{"formula": "ferroelectric orthorhombic hafnium(IV) oxide", "case": "substitutional W impurity at the Hf site (W_Hf), spin-polarized, total moment 2 μB at charge state 0 and 3 μB at charge state -1", "xc": "r²SCAN", "remark": "such energies were too low in their lab check", "vertical photoionization energy (electron release from charge -1) [eV]": 2.23, "vertical emission energy if radiative (hole capture at charge -1) [eV]": 2.71}
{"formula": "Ni(111) with an adatom", "case": "reaction NiCl2(py)* → NiCl2(py)(g) (py = pyridine) at the added Ni atom (originally bonded to 3 Ni), A = 1.30 nm² per surface cell", "xc": "r²SCAN+rVV10", "remark": "not checked against measurements; a state may be metastable", "desorption energy of the etch product [eV]": 4.07}
{"formula": "amorphous Al2O3 on amorphous InGaZnO4", "case": "Zn atom (bonded to 3 O at 1.90 to 1.92 Å; 2.7 Å from the defect's centre; 1.7 Å into the amorphous InGaZnO4 from the interface) at an O vacancy with added S (charge +6; 2.3 Å into the amorphous InGaZnO4 from the interface) in a stack", "xc": "PBEsol ΔSCF on HSE06 geometries", "remark": "atoms' shifts narrowly missed their lab check; one small model of the interface; includes a wider rearrangement of the stack; an unsure alignment; atoms move off their sites; the passivant doesn't stay bonded at the defect", "core-level Zn 2p binding-energy shift (relative to the same atom without the defect) [eV]": 1.23, "initial-state part of the Zn 2p shift (relative to the same atom without the defect) [eV]": 1.38, "final-state (screening) part of the Zn 2p shift (relative to the same atom without the defect) [eV]": -0.15}
{"formula": "second transition state in the aqueous cleavage of the Sn-O bond of Sn(OH)3-OIn(OH)2(H2O) (a cluster model of an oxide of In, Ga, Zn or Sn, such as IGZO or ITO) by H2O2 (keeping its O-O bond)", "case": "3 further explicit waters, etchant at 1 mol/L, a path on which the metal first binds the new group; at this point: Sn-O breaks", "xc": "B3LYP-D4/C-PCM", "Sn-O distance (bond to the leaving group) [Å]": 3.173, "magnitude of the imaginary frequency [cm-1]": 84}
{"formula": "Cp adsorbed on Si-terminated NiSi2(111) precovered with 7.8 O per nm²", "case": "1.15 nm² cell", "xc": "rev-vdW-DF2", "remark": "this method missed its lab check on clean surfaces; the layer has a lower arrangement that the search missed; the search may have missed a lower arrangement of the layer; may include a further rebuilding of the surface", "formation energy (against CH4(g) and H2(g)) [eV]": 5.10, "change in adsorption energy from the clean surface (positive if weaker) [eV]": -0.08}
{"formula": "indium gallium zinc oxide (InGaZnO4)", "sg": "P2/m, monoclinic", "case": "defect pair of a substitutional N impurity at the O site and a substitutional N impurity at the O site (N_O–N_O), Ga and Zn ordered in rows, charge -1, spin 1/2, on the O site with 2 Ga and 2 Zn at a mean 2.03 Å and the O site with 2 Ga and 2 Zn at a mean 2.03 Å, about C1 symmetry, nucleus: N with 2 Ga at 1.91 to 1.94 Å and 1 Zn at 1.98 Å, part of the defect and with the most spin", "xc": "r²SCAN on HSE06 geometries", "remark": "in a test radical the isotropic part was over 25% off the all-electron value", "isotropic ¹⁴N hyperfine coupling a [MHz]": 57.5, "axial ¹⁴N hyperfine coupling b (A∥ = a + 2b) [MHz]": 38.0}
{"formula": "rearranged form of amorphous SiO2 with OH, then modified (added HF: 4.1 per nm²)", "case": "recoil ejection of SiF2(OH) from the surface, kick along the outward normal to the group SiF2(OH) as a whole, which has 1 Si-O bond to the surface and whose Si lies 2.76 Å below the highest atom, 1.45 nm² cell at 0 K, one trajectory after a recoil of 15.33 eV", "xc": "r²SCAN molecular dynamics", "remark": "a learned potential made the glass", "gain in potential energy (at 8.8 fs) [eV]": 1.72, "gain in potential energy (at 19.3 fs) [eV]": 3.73, "gain in potential energy (at 29.8 fs) [eV]": 5.42, "gain in potential energy (at 43.3 fs) [eV]": 7.38, "gain in potential energy (at 59.8 fs) [eV]": 8.97, "gain in potential energy (at 85.3 fs) [eV]": 11.01}
{"formula": "Si(100)-(2×1) with one OH and one H coadsorbed on each dimer in a non-alternating arrangement along the row", "case": "C atom (in C4H8O; bonded to 2 H and 2 C; one of 2 alike) of reacted butanal (inserted into a surface Si-Si bond), adsorbate coverage of 0.85 per nm²", "xc": "r²SCAN ΔSCF on r²SCAN+rVV10 geometries", "remark": "not checked against measurements; the surface is metastable, as it has a lower form; other products may be lower", "core-level C 1s binding-energy shift (relative to C bonded to 2 H and 2 C in gaseous butanal, a mean over 2 such atoms) [eV]": -1.54, "initial-state part of the C 1s shift (relative to C bonded to 2 H and 2 C in gaseous butanal, a mean over 2 such atoms) [eV]": -0.23, "final-state (screening) part of the C 1s shift (relative to C bonded to 2 H and 2 C in gaseous butanal, a mean over 2 such atoms) [eV]": -1.31}